With the study of adsorption in HSE06 (starting from r²SCAN's structures), we obtain for a (11-20)-oriented Mo<sub>2</sub>VTi<sub>2</sub> surface (R-3m) a H adsorption energy (HSE06) of -1.17 eV, a N adsorption energy (HSE06) of -2.43 eV and a hydrogen adsorption energy minus nitrogen adsorption energy with the HSE06 hybrid functional of 1.26 eV.
With the study of adsorption in HSE06 (starting from r²SCAN's structures), we obtain for a (10-17)-oriented AuCu<sub>6</sub> surface (R-3m) a H adsorption energy (HSE06) of -0.25 eV, a S adsorption energy (HSE06) of -1.36 eV and a hydrogen adsorption energy minus sulfur adsorption energy with the HSE06 hybrid functional of 1.11 eV.
With the study of adsorption in HSE06 (starting from r²SCAN's structures), we obtain for a (010)-oriented Ti<sub>2</sub>PbBaO<sub>6</sub> surface (Amm2) a H adsorption energy (HSE06) of 0.32 eV.
With the study of adsorption in HSE06 (starting from r²SCAN+rVV10's structures), we obtain for a (011)-oriented NbIBr<sub>3</sub> surface (Immm) a H adsorption energy (HSE06) of 0.46 eV.
Calculations on a (10-10)-oriented Al<sub>3</sub>Ta<sub>5</sub>B surface (P6<sub>3</sub>/mcm) with the study of adsorption in HSE06 (starting from r²SCAN's structures) yield a H adsorption energy (HSE06) of -0.96 eV, an energy of adsorption of OH from the Heyd–Scuseria–Ernzerhof (HSE06) functional of -1.45 eV and a HSE06 adsorption energy of H relative to that of OH of 0.49 eV.
With the study of adsorption in HSE06 (starting from r²SCAN's structures), we obtain for a (011)-oriented ZrHfO surface (P2<sub>1</sub>/c) a H adsorption energy (HSE06) of -0.85 eV.
With the study of adsorption in HSE06 (starting from r²SCAN's structures), we obtain for a (110)-oriented Rh<sub>2</sub>LiAs surface (Fm-3m) a H adsorption energy (HSE06) of -0.83 eV, an energy of adsorption of CO from the Heyd–Scuseria–Ernzerhof (HSE06) functional of -1.991 eV and a HSE06 adsorption energy of H relative to that of CO of 1.16 eV.
Calculations on the (010) surface of MgZn3O4 (Cm) with the study of adsorption in HSE06 (starting from r²SCAN's structures) (remark: at this coverage) yield a H adsorption energy (HSE06) of 0.58 eV.
Calculations on a (0001)-oriented Pd<sub>3</sub>NiCaO<sub>8</sub> surface (R-3m) with the study of adsorption in HSE06 (starting from r²SCAN's structures) yield a H adsorption energy (HSE06) of -1.01 eV.
Calculations on a (010)-oriented Nb<sub>3</sub>C<sub>2</sub> surface (Immm) with the study of adsorption in HSE06 (starting from r²SCAN's structures) yield a H adsorption energy (HSE06) of -1.12 eV, a Cl adsorption energy (HSE06) of -2.59 eV and a hydrogen adsorption energy minus chlorine adsorption energy with the HSE06 hybrid functional of 1.47 eV.
Calculations on the (121) surface of vysotskite (PdS) (P42/m) with the study of adsorption in HSE06 (starting from r²SCAN's structures) (remark: at this coverage) yield a H adsorption energy (HSE06) of -0.38 eV.
With the study of adsorption in HSE06 (starting from r²SCAN's structures), we obtain for a (010)-oriented ZnCu<sub>2</sub>SiSeS<sub>3</sub> surface (Cm) (remark: at this coverage) a H adsorption energy (HSE06) of 0.79 eV.
With the study of adsorption in HSE06 (starting from r²SCAN+rVV10's structures), we obtain for a (100)-oriented AgSbTe surface (C2/m) a H adsorption energy (HSE06) of 0.63 eV.
With the study of adsorption in HSE06 (starting from r²SCAN's structures), we obtain for a (211)-oriented perovskite barium stannate surface a H adsorption energy (HSE06) of -0.68 eV.
Calculations on a (150)-oriented Bi<sub>2</sub>Sr<sub>3</sub>O surface (Cmcm) with the study of adsorption in HSE06 (starting from r²SCAN's structures) yield a H adsorption energy (HSE06) of -0.40 eV.
Calculations on the (010) surface of LiRh3 (Imm2) with the study of adsorption in HSE06 (starting from r²SCAN's structures) yield a H adsorption energy (HSE06) of -1.142 eV.
With the study of adsorption in HSE06 (starting from r²SCAN's structures), we obtain for a (001)-oriented MoZrN surface (P4/nmm) a H adsorption energy (HSE06) of 0.43 eV.
With the study of adsorption in HSE06 (starting from r²SCAN's structures), we obtain for a (10-1)-oriented ZrHf<sub>2</sub>C<sub>2</sub> surface (C2/m) a H adsorption energy (HSE06) of -0.919 eV.
With the study of adsorption in HSE06 (starting from r²SCAN's structures), we obtain for a (111)-oriented L12 Zn<sub>3</sub>Ti surface (Pm-3m) a H adsorption energy (HSE06) of -0.37 eV.
Calculations on a (100)-oriented rocksalt calcium sulfide surface with the study of adsorption in HSE06 (starting from r²SCAN's structures) yield a H adsorption energy (HSE06) of 2.01 eV.
With the study of adsorption in HSE06 (starting from r²SCAN's structures), we obtain for a (100)-oriented ordered In<sub>0.25</sub>Al<sub>0.75</sub>As surface (P-43m) a H adsorption energy (HSE06) of 0.60 eV.
With the study of adsorption in HSE06 (starting from r²SCAN+rVV10's structures), we obtain for a (100)-oriented CuSbTe surface (C2/m) a H adsorption energy (HSE06) of 0.58 eV, a Cl adsorption energy (HSE06) of -0.14 eV and a hydrogen adsorption energy minus chlorine adsorption energy with the HSE06 hybrid functional of 0.73 eV.
Calculations on a (110)-oriented In<sub>2</sub>MgGeN<sub>4</sub> surface (Pmn2<sub>1</sub>) (slab: large) with the study of adsorption in HSE06 (starting from r²SCAN's structures) (remark: at this coverage) yield a H adsorption energy (HSE06) of -0.88 eV.
With the study of adsorption in HSE06 (starting from r²SCAN+rVV10's structures), we obtain for a (001)-oriented VBaRbS<sub>4</sub> surface (P2<sub>1</sub>/m) a H adsorption energy (HSE06) of 0.22 eV.
Calculations on a (001)-oriented BiZr<sub>3</sub>Te surface (P2<sub>1</sub>/m) with the study of adsorption in HSE06 (starting from r²SCAN's structures) yield a H adsorption energy (HSE06) of -0.83 eV.
With the study of adsorption in HSE06 (starting from r²SCAN+rVV10's structures), we obtain for a (100)-oriented ordered Ga<sub>0.2</sub>Al<sub>0.8</sub>Sb surface (Imm2) a H adsorption energy (HSE06) of 0.52 eV.
With the study of adsorption in HSE06 (starting from r²SCAN's structures), we obtain for the (10-14) surface of HfTiN2 (R-3m) a H adsorption energy (HSE06) of -0.37 eV, a S adsorption energy (HSE06) of -1.58 eV and a hydrogen adsorption energy minus sulfur adsorption energy with the HSE06 hybrid functional of 1.21 eV.
With the study of adsorption in HSE06 (starting from r²SCAN's structures), we obtain for a (021)-oriented Mo<sub>3</sub>B surface (Cmcm) a H adsorption energy (HSE06) of -1.237 eV.
With the study of adsorption in HSE06 (starting from r²SCAN+rVV10's structures), we obtain for a (001)-oriented HfSe<sub>2</sub>Br<sub>2</sub> surface (C2/m) a H adsorption energy (HSE06) of 1.06 eV.
Calculations on a (110)-oriented chalcopyrite BeGeP<sub>2</sub> surface with the study of adsorption in HSE06 (starting from r²SCAN+rVV10's structures) yield a H adsorption energy (HSE06) of -0.52 eV.
Calculations on a (001)-oriented AuCsTe<sub>2</sub>Se surface (C2/c) with the study of adsorption in HSE06 (starting from r²SCAN+rVV10's structures) (remark: at this coverage) yield a H adsorption energy (HSE06) of 0.56 eV.
With the study of adsorption in HSE06 (starting from r²SCAN's structures), we obtain for a (130)-oriented GaTi<sub>4</sub>C<sub>2</sub> surface (Cmcm) a H adsorption energy (HSE06) of -1.18 eV, a N adsorption energy (HSE06) of -2.49 eV and a hydrogen adsorption energy minus nitrogen adsorption energy with the HSE06 hybrid functional of 1.31 eV.